According to transition-state theory on r2SCAN+rVV10, HfCl4 adsorbed on a full inhibitor layer of butyl(dimethylamino)dimethylsilane (bound by SiMe2(nBu)(NMe2) + H* → SiC6H15* + C2H7N; 2.5 per nm²) on amorphous HfO2 surface with an OH density of 6.7 nm⁻² (1.19 nm² cell) (remark: not checked against measurements; one patch of a glass that a learned potential made; with estimated vibrations) has an Arrhenius E_des for intact molecular desorption at 250 °C of 0.36 eV, a log₁₀ of the Arrhenius prefactor for desorption of the intact molecule, in s⁻¹, at 250 °C of 16.5, a log10 of the rate constant for non-dissociative desorption in s⁻¹ at 150 °C of 12.1 and a log10 of the rate constant for non-dissociative desorption in s⁻¹ at 250 °C of 13.0.